DFT results

1. Ga3NPSb (space group Cm, monoclinic): DFT (r2SCAN) (remark: doubtful: the cell and its end members may not have kept one structure) enthalpy of mixing ΔH_mix from the Cm end members Ga3P2Sb and Ga3N2Sb 162.3 meV/atom